Relaxed structures from a DFT study of interstitial O at the Σ5 (210)[001] symmetric tilt grain boundary in diamond-cubic Si

They can include metastable forms and reference structures, such as a clean host or a free molecule. Learned potentials proposed many of the starting structures, and made any amorphous part.

A periodic cell (OSi144), relaxed in r2SCAN:
145
Lattice="8.1664 6.0868 0 -8.1664 6.0868 0 0 0 29.2771" pbc="T T T"
Si -0.933 4.271 0.74
Si 4.494 4.275 0.713
Si 1.787 10.357 0.745
Si -7.72 6.15 1.088
Si -2.269 6.152 1.093
Si 3.168 6.159 1.085
Si 1.719 1.872 1.827
Si 4.443 7.956 1.844
Si -1.002 7.957 1.85
Si -2.401 9.716 2.527
Si 0.352 3.634 2.56
Si 3.073 9.72 2.567
Si -3.697 5.509 2.932
Si 1.745 5.514 2.925
Si 7.162 5.491 2.906
Si -5.062 7.313 3.609
Si 0.394 7.313 3.639
Si 5.835 7.308 3.625
Si -1.024 3.051 4.336
Si -3.757 9.15 4.315
Si 1.716 9.131 4.356
Si -2.371 4.917 4.811
Si 3.067 4.928 4.805
Si 0.306 10.967 4.777
Si -6.517 6.691 5.365
Si -1.005 6.722 5.46
Si 4.466 6.707 5.46
Si 0.363 2.44 6.117
Si 3.122 8.525 6.143
Si -2.346 8.551 6.082
Si 1.666 4.349 6.613
Si -3.707 4.319 6.659
Si -0.982 10.384 6.669
Si -5.193 6.078 7.17
Si 0.336 6.14 7.312
Si 5.82 6.106 7.304
Si -3.946 7.976 7.678
Si -0.983 1.83 7.951
Si 1.76 7.901 7.961
Si 3.036 3.76 8.406
Si -2.32 3.706 8.488
Si 0.419 9.767 8.487
Si -6.385 5.506 9.14
Si 4.487 5.479 9.144
O -3.368 7.381 9.078
Si -0.861 5.426 9.22
Si 0.385 1.199 9.785
Si 3.121 7.284 9.8
Si -2.137 7.164 10.119
Si 1.809 3.007 10.269
Si -3.691 3.064 10.275
Si -0.919 9.152 10.313
Si 0.518 4.816 11.029
Si -4.982 4.899 10.991
Si 5.874 4.864 10.982
Si 1.821 6.669 11.693
Si 7.234 6.675 11.671
Si -3.582 6.605 11.885
Si 3.174 2.423 12.065
Si -2.321 2.466 12.057
Si 0.433 8.544 12.091
Si -0.918 4.201 12.797
Si 4.501 4.22 12.786
Si 1.794 10.319 12.782
Si -7.674 6.019 13.522
Si 3.236 6.029 13.54
Si -2.171 5.969 13.668
Si 1.851 1.801 13.877
Si -0.872 7.899 13.903
Si 4.565 7.918 13.886
Si -2.691 9.277 14.644
Si 0.047 3.176 14.652
Si 2.763 9.308 14.652
Si -1.782 1.82 15.409
Si -4.496 7.89 15.408
Si 0.952 7.927 15.416
Si 7.713 6.018 15.745
Si -3.157 6.02 15.835
Si 2.273 6.032 15.752
Si -4.447 4.218 16.534
Si 1 4.228 16.506
Si -1.729 10.307 16.508
Si -3.073 2.452 17.232
Si 2.371 2.459 17.22
Si -0.351 8.552 17.234
Si -7.203 6.676 17.59
Si -1.744 6.684 17.642
Si 3.687 6.673 17.599
Si -5.853 4.873 18.3
Si -0.395 4.866 18.298
Si 5.039 4.868 18.291
Si -1.719 3.05 19.015
Si 3.723 3.05 19.011
Si 0.999 9.143 19.021
Si -0.365 1.185 19.471
Si -3.088 7.28 19.497
Si 2.355 7.275 19.476
Si -4.473 5.481 20.121
Si 0.976 5.479 20.121
Si 6.415 5.48 20.115
Si -3.12 3.667 20.792
Si 2.327 3.666 20.792
Si -0.401 9.756 20.797
Si 0.977 1.802 21.31
Si -1.745 7.893 21.327
Si 3.698 7.89 21.313
Si -5.824 6.086 21.957
Si -0.379 6.085 21.958
Si 5.065 6.085 21.954
Si -1.751 4.284 22.603
Si 3.695 4.284 22.603
Si 0.972 10.372 22.605
Si -0.407 2.416 23.117
Si -3.129 8.505 23.127
Si 2.315 8.504 23.12
Si -4.486 6.694 23.797
Si 0.959 6.694 23.799
Si 6.403 6.694 23.797
Si -3.108 4.897 24.435
Si 2.338 4.897 24.435
Si -0.384 10.985 24.436
Si 0.979 3.035 24.899
Si -1.741 9.123 24.903
Si 3.701 9.121 24.903
Si -5.874 7.299 25.614
Si -0.43 7.301 25.619
Si 5.015 7.3 25.617
Si -7.23 5.499 26.313
Si -1.789 5.5 26.313
Si 3.658 5.498 26.313
Si -0.393 3.627 26.676
Si -3.11 9.711 26.679
Si 2.334 9.714 26.684
Si -1.764 1.865 27.401
Si -4.485 7.949 27.394
Si 0.956 7.955 27.402
Si 7.676 6.15 28.148
Si 2.228 6.153 28.148
Si -3.213 6.15 28.154
Si -4.55 4.268 28.506
Si 0.888 4.274 28.494
Si -1.828 10.356 28.496
Si 2.691 2.889 29.241
Si -2.741 2.887 29.262
Si -0.021 8.974 29.265

A periodic cell (OSi144), relaxed in r2SCAN:
145
Lattice="8.1664 6.0868 0 -8.1664 6.0868 0 0 0 29.2771" pbc="T T T"
Si -0.015 8.939 -0.001
Si 4.5 4.219 0.742
Si -0.922 4.227 0.759
Si 1.796 10.319 0.756
Si -7.706 6.117 1.097
Si -2.259 6.109 1.104
Si 3.187 6.113 1.109
Si 1.747 1.824 1.865
Si -0.99 7.91 1.858
Si 4.462 7.918 1.86
Si 0.371 3.588 2.579
Si -2.397 9.655 2.561
Si 3.085 9.676 2.575
Si -3.674 5.457 2.949
Si 7.15 5.452 2.886
Si 1.772 5.455 2.951
Si 0.403 7.25 3.641
Si 5.863 7.284 3.645
Si -5.022 7.256 3.657
Si 1.713 9.074 4.347
Si -0.975 3.02 4.381
Si -3.705 9.076 4.393
Si 0.314 10.931 4.72
Si -2.354 4.88 4.84
Si 3.107 4.855 4.827
Si -6.515 6.595 5.362
Si 4.484 6.646 5.458
Si -0.961 6.68 5.493
Si 3.106 8.426 6.125
Si -2.209 8.583 6.143
Si 0.434 2.386 6.154
Si -3.711 4.179 6.643
Si -0.914 10.435 6.649
Si 1.79 4.259 6.687
Si -5.312 5.789 7.192
Si 0.395 6.056 7.32
Si 5.843 6.117 7.317
O -4.55 7.194 7.429
Si -0.957 1.826 7.964
Si 1.749 7.87 7.967
Si -3.473 8.217 8.065
Si -2.324 3.681 8.486
Si 0.371 9.713 8.491
Si 3.182 3.839 8.553
Si -6.462 5.409 9.192
Si -0.96 5.49 9.163
Si 4.521 5.615 9.209
Si 0.405 1.201 9.789
Si 3.103 7.357 9.833
Si -2.3 7.299 9.867
Si -3.698 3.107 10.293
Si 1.771 3.073 10.267
Si -0.975 9.162 10.312
Si -5.019 4.909 11.002
Si 0.427 4.88 10.987
Si 5.888 4.918 11.009
Si -3.672 6.71 11.704
Si 1.778 6.697 11.691
Si 7.253 6.716 11.692
Si -2.334 2.488 12.066
Si 3.11 2.5 12.07
Si 0.4 8.582 12.08
Si -0.963 4.252 12.784
Si 4.486 4.261 12.786
Si 1.772 10.342 12.797
Si -2.244 6.049 13.538
Si -7.675 6.055 13.541
Si 3.2 6.053 13.537
Si 1.822 1.853 13.889
Si -0.908 7.935 13.885
Si 4.539 7.933 13.885
Si 0.004 3.226 14.647
Si -2.716 9.316 14.647
Si 2.732 9.311 14.655
Si -1.805 1.842 15.405
Si -4.524 7.933 15.408
Si 0.917 7.929 15.406
Si -3.192 6.045 15.755
Si 2.25 6.044 15.753
Si 7.698 6.046 15.754
Si -4.463 4.243 16.515
Si 0.977 4.242 16.51
Si -1.743 10.331 16.51
Si -3.094 2.475 17.228
Si 2.349 2.477 17.228
Si -0.374 8.563 17.227
Si -7.217 6.69 17.598
Si -1.774 6.69 17.599
Si 3.67 6.69 17.597
Si -5.865 4.883 18.294
Si -0.421 4.883 18.294
Si 5.023 4.883 18.292
Si -1.735 3.06 19.013
Si 3.708 3.062 19.013
Si 0.986 9.147 19.012
Si -0.381 1.194 19.477
Si -3.105 7.281 19.477
Si 2.34 7.281 19.476
Si -4.486 5.483 20.118
Si 0.959 5.483 20.119
Si 6.403 5.484 20.118
Si -3.133 3.668 20.794
Si 2.312 3.669 20.795
Si -0.411 9.755 20.793
Si 0.966 1.801 21.315
Si -1.756 7.888 21.315
Si 3.688 7.887 21.314
Si -5.834 6.081 21.959
Si -0.39 6.082 21.96
Si 5.055 6.082 21.959
Si -1.758 4.277 22.606
Si 3.686 4.277 22.607
Si 0.964 10.363 22.605
Si -0.414 2.408 23.125
Si -3.136 8.495 23.125
Si 2.308 8.494 23.125
Si -4.491 6.681 23.8
Si 0.953 6.681 23.804
Si 6.397 6.681 23.802
Si -3.113 4.882 24.442
Si 2.333 4.883 24.444
Si -0.39 10.968 24.441
Si 0.977 3.017 24.909
Si -1.745 9.104 24.909
Si 3.699 9.103 24.909
Si -5.876 7.279 25.623
Si -0.432 7.281 25.628
Si 5.012 7.28 25.627
Si -7.231 5.473 26.319
Si -1.788 5.476 26.321
Si 3.657 5.475 26.325
Si -0.39 3.603 26.689
Si -3.11 9.687 26.694
Si 2.334 9.687 26.693
Si -1.76 1.837 27.409
Si -4.483 7.92 27.407
Si 0.962 7.922 27.413
Si -3.21 6.118 28.165
Si 2.235 6.12 28.169
Si 7.681 6.12 28.159
Si -4.545 4.235 28.515
Si 0.895 4.236 28.512
Si -1.823 10.323 28.517
Si 2.694 2.845 29.263
Si -2.734 2.852 29.273

A periodic cell (OSi144), relaxed in r2SCAN:
145
Lattice="8.1664 6.0868 0 -8.1664 6.0868 0 0 0 29.2771" pbc="T T T"
Si 4.568 4.263 0.747
Si 1.836 10.363 0.731
Si -0.889 4.268 0.751
Si 3.238 6.149 1.082
Si -7.664 6.157 1.093
Si -2.218 6.158 1.092
Si -0.923 7.968 1.781
Si 4.5 7.955 1.849
Si 1.778 1.867 1.857
Si 3.136 9.735 2.55
Si 0.409 3.636 2.57
Si -2.292 9.704 2.556
Si -3.632 5.512 2.946
Si 1.825 5.501 2.918
Si 7.257 5.5 2.937
Si 0.495 7.353 3.529
Si -5 7.306 3.649
Si 5.907 7.309 3.627
Si -3.641 9.105 4.345
Si 1.788 9.152 4.337
Si -0.952 3.046 4.354
Si -2.273 4.933 4.817
Si 3.187 4.892 4.772
Si 0.405 10.99 4.827
Si -0.883 6.761 5.312
Si -6.391 6.704 5.48
Si 4.534 6.705 5.452
Si 3.241 8.578 6.09
Si 0.418 2.436 6.153
Si -2.278 8.488 6.159
Si 1.847 4.266 6.593
Si -3.617 4.344 6.671
Si -0.952 10.37 6.666
Si 0.63 6.212 6.997
Si -5.062 6.083 7.33
Si 5.846 6.089 7.314
Si 1.88 7.968 7.88
Si -0.967 1.814 7.977
Si -3.686 7.873 7.988
O -0.369 5.968 8.241
Si 3.131 3.667 8.483
Si 0.406 9.722 8.477
Si -2.404 3.599 8.559
Si -6.423 5.46 9.171
Si 4.488 5.474 9.159
Si -1.212 5.387 9.488
Si 0.366 1.176 9.815
Si 3.05 7.226 9.803
Si -2.482 7.284 9.944
Si -3.792 2.994 10.326
Si 1.706 3.052 10.272
Si -1.004 9.097 10.273
Si 5.856 4.849 10.988
Si -5.074 4.854 11.02
Si 0.364 4.809 11.12
Si 1.722 6.645 11.696
Si 7.195 6.662 11.694
Si -3.789 6.681 11.792
Si -2.386 2.432 12.089
Si 3.015 2.481 12.107
Si 0.338 8.525 12.074
Si 4.447 4.216 12.78
Si 1.701 10.293 12.798
Si -1.032 4.181 12.874
Si -7.731 6.016 13.548
Si 3.165 6.012 13.534
Si -2.302 6.01 13.574
Si 1.742 1.827 13.924
Si -0.952 7.888 13.894
Si 4.495 7.886 13.91
Si -2.756 9.279 14.649
Si -0.065 3.171 14.725
Si 2.688 9.276 14.656
Si -1.863 1.784 15.447
Si -4.571 7.905 15.415
Si 0.877 7.893 15.41
Si -3.238 6.022 15.784
Si 2.213 6.009 15.753
Si 7.659 6.003 15.768
Si -4.506 4.212 16.52
Si 0.943 4.22 16.541
Si -1.778 10.29 16.515
Si 2.32 2.456 17.243
Si -0.403 8.532 17.236
Si -3.141 2.448 17.254
Si -7.246 6.668 17.604
Si -1.805 6.667 17.614
Si 3.631 6.66 17.604
Si -5.891 4.865 18.303
Si -0.45 4.868 18.315
Si 5 4.863 18.298
Si -1.76 3.043 19.023
Si 3.688 3.045 19.021
Si 0.963 9.13 19.016
Si -0.399 1.182 19.483
Si -3.123 7.271 19.49
Si 2.317 7.266 19.483
Si -4.502 5.472 20.123
Si 0.94 5.473 20.129
Si 6.387 5.472 20.119
Si -3.145 3.664 20.803
Si 2.3 3.665 20.8
Si -0.423 9.751 20.798
Si 0.957 1.797 21.316
Si -1.766 7.885 21.318
Si 3.678 7.882 21.312
Si -5.838 6.084 21.964
Si -0.395 6.085 21.965
Si 5.051 6.083 21.961
Si -1.759 4.281 22.607
Si 3.684 4.28 22.605
Si 0.961 10.367 22.604
Si -0.412 2.416 23.127
Si -3.135 8.504 23.127
Si 2.31 8.503 23.122
Si -4.486 6.691 23.802
Si 0.958 6.691 23.797
Si 6.402 6.69 23.799
Si -3.098 4.9 24.442
Si 2.34 4.898 24.439
Si -0.38 10.984 24.441
Si 0.989 3.033 24.904
Si -1.734 9.12 24.901
Si 3.716 9.121 24.894
Si -5.859 7.303 25.626
Si -0.415 7.303 25.617
Si 5.029 7.303 25.622
Si -7.212 5.498 26.316
Si -1.765 5.5 26.317
Si 3.673 5.498 26.311
Si -0.363 3.631 26.689
Si -3.093 9.716 26.681
Si 2.365 9.717 26.676
Si -1.737 1.868 27.401
Si 0.999 7.949 27.383
Si -4.459 7.95 27.407
Si 2.266 6.149 28.154
Si -3.178 6.153 28.158
Si 7.707 6.161 28.157
Si -4.508 4.268 28.495
Si 0.933 4.266 28.509
Si -1.793 10.365 28.488
Si 0.028 8.997 29.216
Si -2.699 2.89 29.265
Si 2.748 2.889 29.271

A periodic cell (OSi144), relaxed in r2SCAN:
145
Lattice="8.1664 6.0868 0 -8.1664 6.0868 0 0 0 29.2771" pbc="T T T"
Si 4.509 4.231 0.747
Si -0.919 4.235 0.764
Si 1.801 10.318 0.753
Si -7.709 6.107 1.097
Si -2.262 6.115 1.104
Si 3.169 6.114 1.085
Si 4.439 7.913 1.829
Si 1.732 1.82 1.85
Si -0.992 7.917 1.855
Si 0.382 3.589 2.581
Si -2.388 9.665 2.574
Si 3.091 9.687 2.576
Si 7.194 5.442 2.928
Si 1.774 5.461 2.942
Si -3.681 5.486 2.958
Si 0.406 7.241 3.625
Si 5.855 7.276 3.583
Si -5.064 7.277 3.655
Si -1.043 2.994 4.307
Si 1.735 9.028 4.341
Si -3.743 9.112 4.383
Si -2.35 4.88 4.835
Si 3.179 4.989 4.8
Si 0.341 10.838 4.785
Si -6.46 6.509 5.413
Si -0.96 6.675 5.471
Si 4.543 6.748 5.459
Si 0.191 2.076 6.054
Si -2.331 8.481 6.148
Si 3.137 8.518 6.151
O 1.309 3.167 6.459
Si -3.703 4.308 6.677
Si -0.983 10.338 6.672
Si 2.009 4.588 6.776
Si 5.788 6.035 7.335
Si -5.095 6.106 7.308
Si 0.396 6.179 7.343
Si -1.049 1.735 7.991
Si -3.716 7.917 7.96
Si 1.774 7.955 7.989
Si -2.311 3.677 8.472
Si 0.407 9.794 8.498
Si 3.231 3.763 8.588
Si -6.407 5.512 9.171
Si -0.949 5.494 9.158
Si 4.546 5.531 9.26
Si 0.386 1.223 9.799
Si -2.351 7.286 9.789
Si 3.122 7.318 9.826
Si -3.69 3.095 10.279
Si 1.737 3.094 10.262
Si -0.983 9.151 10.272
Si -5.021 4.904 10.993
Si 0.426 4.907 10.995
Si 5.928 4.91 11.045
Si -3.666 6.708 11.683
Si 1.786 6.707 11.694
Si 7.265 6.723 11.713
Si -2.333 2.491 12.063
Si 3.101 2.494 12.05
Si 0.379 8.572 12.06
Si -0.966 4.258 12.782
Si 4.484 4.252 12.784
Si 1.754 10.338 12.777
Si 3.205 6.05 13.535
Si -7.663 6.061 13.549
Si -2.248 6.054 13.53
Si 1.829 1.86 13.885
Si -0.91 7.934 13.882
Si 4.54 7.934 13.88
Si 0.006 3.229 14.641
Si -2.717 9.314 14.647
Si 2.725 9.31 14.638
Si -1.804 1.845 15.4
Si -4.524 7.937 15.407
Si 0.915 7.928 15.399
Si -3.197 6.046 15.747
Si 2.25 6.045 15.749
Si 7.698 6.05 15.754
Si -4.472 4.244 16.501
Si 0.976 4.244 16.506
Si -1.743 10.334 16.506
Si -3.099 2.479 17.22
Si 2.346 2.479 17.226
Si -0.376 8.563 17.22
Si -7.22 6.693 17.597
Si -1.777 6.691 17.591
Si 3.669 6.692 17.592
Si -5.868 4.883 18.287
Si -0.424 4.885 18.288
Si 5.022 4.885 18.288
Si -1.739 3.063 19.006
Si 3.707 3.064 19.009
Si 0.984 9.148 19.007
Si -0.385 1.197 19.473
Si -3.106 7.282 19.471
Si 2.338 7.283 19.471
Si -4.488 5.485 20.112
Si 0.956 5.485 20.113
Si 6.401 5.485 20.114
Si -3.135 3.671 20.789
Si 2.309 3.671 20.789
Si -0.413 9.757 20.788
Si 0.964 1.803 21.31
Si -1.759 7.889 21.309
Si 3.686 7.889 21.31
Si -5.836 6.083 21.953
Si -0.392 6.083 21.955
Si 5.053 6.083 21.955
Si -1.76 4.279 22.602
Si 3.684 4.279 22.601
Si 0.962 10.365 22.6
Si -0.416 2.409 23.121
Si -3.139 8.496 23.119
Si 2.306 8.496 23.12
Si -4.494 6.683 23.797
Si 0.951 6.683 23.798
Si 6.396 6.683 23.798
Si -3.114 4.884 24.438
Si 2.331 4.883 24.437
Si -0.391 10.97 24.437
Si 0.976 3.018 24.904
Si -1.748 9.106 24.903
Si 3.697 9.105 24.904
Si -5.877 7.281 25.621
Si -0.435 7.283 25.621
Si 5.01 7.282 25.622
Si -7.232 5.475 26.317
Si -1.789 5.477 26.318
Si 3.656 5.475 26.315
Si -0.392 3.602 26.685
Si -3.111 9.689 26.689
Si 2.333 9.689 26.689
Si -1.761 1.837 27.404
Si -4.484 7.923 27.405
Si 0.958 7.925 27.406
Si -3.209 6.123 28.163
Si 2.226 6.116 28.151
Si 7.677 6.119 28.158
Si -4.542 4.239 28.509
Si 0.892 4.234 28.507
Si -1.825 10.323 28.512
Si -2.731 2.857 29.266
Si 2.7 2.851 29.265
Si -0.014 8.941 29.273

A periodic cell (OSi144), relaxed in r2SCAN:
145
Lattice="8.1664 6.0868 0 -8.1664 6.0868 0 0 0 29.2771" pbc="T T T"
Si -0.873 4.264 0.742
Si 4.563 4.278 0.726
Si 1.837 10.356 0.746
Si -7.657 6.159 1.088
Si -2.203 6.151 1.077
Si 3.229 6.158 1.089
Si 1.803 1.883 1.777
Si -0.941 7.956 1.845
Si 4.504 7.955 1.852
Si -2.304 9.737 2.545
Si 0.434 3.619 2.551
Si 3.135 9.724 2.565
Si -3.615 5.502 2.913
Si 1.817 5.501 2.932
Si 7.261 5.514 2.942
Si -4.945 7.355 3.525
Si 0.467 7.311 3.622
Si 5.893 7.308 3.644
Si -0.914 3.021 4.34
Si 1.774 9.134 4.349
Si -3.652 9.154 4.332
Si -2.253 4.894 4.768
Si 3.131 4.905 4.823
Si 0.453 11.022 4.812
Si -6.323 6.763 5.309
Si -0.906 6.707 5.447
Si 4.501 6.706 5.475
Si 3.145 8.525 6.148
Si -2.199 8.58 6.085
Si 0.448 2.403 6.154
Si -3.593 4.268 6.588
Si 1.775 4.285 6.662
Si -0.89 10.434 6.667
Si -4.81 6.215 6.992
Si 0.406 6.091 7.31
Si 5.831 6.086 7.325
Si -3.559 7.97 7.875
Si -0.959 1.788 7.984
Si 1.76 7.903 7.972
O -5.804 5.97 8.24
Si 3.133 3.637 8.473
Si -2.309 3.67 8.478
Si 0.323 9.688 8.553
Si -0.951 5.477 9.154
Si 4.469 5.463 9.166
Si -6.651 5.389 9.484
Si -2.389 7.228 9.798
Si 3.093 7.265 9.81
Si 0.245 1.199 9.939
Si 1.723 3.012 10.268
Si -3.734 3.055 10.268
Si -1.065 9.083 10.321
Si 0.416 4.851 10.983
Si 5.819 4.857 11.015
Si -5.075 4.811 11.116
Si -3.718 6.647 11.691
Si 1.755 6.664 11.69
Si 7.104 6.684 11.787
Si 3.065 2.441 12.069
Si -2.425 2.484 12.102
Si 0.341 8.522 12.085
Si -0.992 4.218 12.775
Si 4.428 4.209 12.794
Si 1.695 10.27 12.87
Si -2.275 6.014 13.529
Si 3.163 6.018 13.543
Si -7.741 6.013 13.57
Si 1.775 1.804 13.889
Si -0.944 7.889 13.905
Si 4.47 7.917 13.92
Si -0.029 3.194 14.644
Si -2.751 9.279 14.652
Si 2.661 9.26 14.721
Si -1.843 1.821 15.41
Si -4.562 7.895 15.406
Si 0.864 7.873 15.442
Si -3.226 6.011 15.749
Si 2.22 6.005 15.763
Si 7.656 6.025 15.779
Si -4.496 4.222 16.537
Si 0.949 4.205 16.511
Si -1.778 10.301 16.516
Si 2.325 2.447 17.231
Si -3.119 2.458 17.238
Si -0.414 8.537 17.249
Si -7.244 6.669 17.609
Si -1.807 6.661 17.599
Si 3.647 6.67 17.599
Si -5.889 4.87 18.31
Si -0.439 4.865 18.293
Si 5.002 4.867 18.298
Si -1.751 3.046 19.016
Si 3.69 3.045 19.011
Si 0.967 9.132 19.018
Si -0.395 1.185 19.485
Si -3.122 7.268 19.478
Si 2.328 7.271 19.479
Si -4.499 5.475 20.125
Si 0.948 5.474 20.114
Si 6.392 5.474 20.118
Si -3.139 3.666 20.796
Si 2.305 3.665 20.793
Si -0.417 9.752 20.799
Si 0.962 1.799 21.314
Si -1.761 7.884 21.308
Si 3.684 7.885 21.312
Si -5.835 6.086 21.961
Si -0.389 6.085 21.956
Si 5.056 6.085 21.96
Si -1.755 4.282 22.6
Si 3.689 4.281 22.599
Si 0.968 10.369 22.602
Si -0.408 2.418 23.122
Si -3.129 8.504 23.117
Si 2.315 8.504 23.122
Si -4.482 6.692 23.793
Si 0.963 6.692 23.794
Si 6.407 6.692 23.797
Si -3.099 4.899 24.434
Si 2.347 4.899 24.437
Si -0.372 10.988 24.437
Si 0.992 3.034 24.897
Si -1.724 9.122 24.89
Si 3.715 9.12 24.9
Si -5.855 7.304 25.613
Si -0.411 7.304 25.618
Si 5.034 7.304 25.622
Si -7.205 5.501 26.312
Si -1.766 5.499 26.306
Si 3.681 5.498 26.312
Si -0.366 3.631 26.676
Si -3.075 9.718 26.672
Si 2.363 9.719 26.685
Si -1.732 1.865 27.402
Si -4.441 7.95 27.378
Si 0.99 7.956 27.397
Si -3.174 6.15 28.149
Si 2.268 6.162 28.152
Si 7.715 6.154 28.153
Si -4.507 4.267 28.504
Si 0.933 4.279 28.483
Si -1.782 10.356 28.491
Si 2.755 2.911 29.211
Si -2.692 2.89 29.267
Si 0.027 8.978 29.26

A periodic cell (OSi144), relaxed in r2SCAN:
145
Lattice="8.1664 6.0868 0 -8.1664 6.0868 0 0 0 29.2771" pbc="T T T"
Si -2.705 2.849 -0.002
Si 2.731 2.835 0.008
Si -0.867 4.208 0.748
Si 4.536 4.225 0.76
Si 1.821 10.322 0.753
Si -2.174 6.106 1.049
Si -7.688 6.114 1.107
Si 3.199 6.105 1.105
Si 1.746 1.82 1.876
Si -0.97 7.934 1.861
Si 4.489 7.897 1.852
Si 0.375 3.584 2.609
Si -2.354 9.698 2.596
Si 3.122 9.666 2.559
Si -3.606 5.447 2.836
Si 1.773 5.454 2.948
Si 7.233 5.479 2.961
Si -4.913 7.206 3.537
Si 0.423 7.252 3.632
Si 5.867 7.288 3.667
Si 1.764 9.039 4.341
Si -1.093 3.116 4.357
Si -3.732 9.087 4.369
Si 3.071 4.871 4.847
Si -2.4 4.964 4.803
Si 0.405 10.876 4.802
Si -6.155 6.395 5.347
Si -0.973 6.721 5.471
Si 4.477 6.661 5.477
O 1.237 1.705 5.593
Si -2.324 8.527 6.152
Si 3.138 8.483 6.155
Si 0.189 2.744 6.254
Si -3.651 4.241 6.677
Si 1.708 4.445 6.738
Si -0.954 10.382 6.673
Si -5 6.015 7.346
Si 5.834 6.095 7.319
Si 0.35 6.215 7.361
Si -3.711 7.898 7.95
Si -1.011 1.827 8.031
Si 1.755 7.966 7.992
Si -2.325 3.691 8.53
Si 3.101 3.686 8.485
Si 0.4 9.805 8.508
Si -6.405 5.512 9.175
Si -0.98 5.523 9.182
Si 4.482 5.485 9.16
Si 0.388 1.22 9.822
Si -2.372 7.313 9.812
Si 3.103 7.293 9.809
Si -3.731 3.083 10.295
Si 1.728 3.089 10.284
Si -0.995 9.164 10.28
Si -5.044 4.901 11.011
Si 0.41 4.908 10.999
Si 5.858 4.897 10.997
Si -3.684 6.704 11.696
Si 1.775 6.703 11.692
Si 7.218 6.698 11.692
Si -2.35 2.485 12.062
Si 3.086 2.49 12.068
Si 0.368 8.57 12.062
Si -0.979 4.249 12.784
Si 4.467 4.248 12.783
Si 1.735 10.335 12.791
Si -7.704 6.048 13.541
Si -2.257 6.047 13.535
Si 3.192 6.047 13.536
Si 1.801 1.843 13.887
Si -0.917 7.926 13.883
Si 4.528 7.929 13.883
Si -0.008 3.223 14.646
Si -2.727 9.307 14.644
Si 2.715 9.306 14.645
Si -1.816 1.839 15.404
Si -4.537 7.924 15.402
Si 0.907 7.922 15.403
Si -3.203 6.04 15.752
Si 2.244 6.039 15.752
Si 7.684 6.041 15.756
Si -4.476 4.237 16.507
Si 0.971 4.237 16.507
Si -1.752 10.323 16.507
Si -3.104 2.472 17.225
Si 2.342 2.471 17.225
Si -0.38 8.558 17.225
Si -7.223 6.685 17.595
Si -1.78 6.684 17.595
Si 3.666 6.684 17.595
Si -5.869 4.878 18.292
Si -0.424 4.879 18.291
Si 5.02 4.878 18.291
Si -1.737 3.055 19.007
Si 3.706 3.055 19.009
Si 0.984 9.142 19.009
Si -0.382 1.19 19.474
Si -3.105 7.277 19.475
Si 2.34 7.276 19.475
Si -4.485 5.477 20.116
Si 0.96 5.478 20.116
Si 6.404 5.478 20.115
Si -3.129 3.663 20.789
Si 2.314 3.664 20.793
Si -0.408 9.751 20.793
Si 0.971 1.794 21.31
Si -1.753 7.882 21.313
Si 3.693 7.882 21.311
Si -5.828 6.077 21.959
Si -0.384 6.077 21.958
Si 5.061 6.077 21.958
Si -1.75 4.269 22.599
Si 3.694 4.272 22.604
Si 0.971 10.358 22.605
Si -0.404 2.402 23.122
Si -3.128 8.491 23.125
Si 2.318 8.491 23.123
Si -4.48 6.675 23.801
Si 0.965 6.677 23.799
Si 6.408 6.676 23.801
Si -3.099 4.875 24.434
Si 2.345 4.879 24.442
Si -0.378 10.965 24.445
Si 0.994 3.009 24.902
Si -1.735 9.1 24.909
Si 3.711 9.099 24.907
Si -5.859 7.274 25.629
Si -0.415 7.279 25.623
Si 5.027 7.277 25.625
Si -7.214 5.468 26.325
Si -1.763 5.466 26.304
Si 3.672 5.472 26.322
Si -0.365 3.594 26.684
Si -3.096 9.685 26.695
Si 2.353 9.681 26.697
Si -1.741 1.834 27.406
Si -4.461 7.914 27.415
Si 0.977 7.916 27.415
Si -3.175 6.111 28.141
Si 2.252 6.113 28.166
Si 7.696 6.119 28.166
Si -4.515 4.234 28.514
Si 0.938 4.213 28.503
Si -1.807 10.323 28.516
Si 0.008 8.948 29.274
